{"compound": "Sr4PtZr3O12", "space_group": "P-1", "method": "DFT-r2SCAN", "second-order elastic constant C24 [GPa]": 4.0, "second-order elastic constant C25 [GPa]": 5.7, "second-order elastic constant C26 [GPa]": -1.8, "second-order elastic constant C34 [GPa]": 9.2, "second-order elastic constant C35 [GPa]": -6.2, "second-order elastic constant C36 [GPa]": -2.4}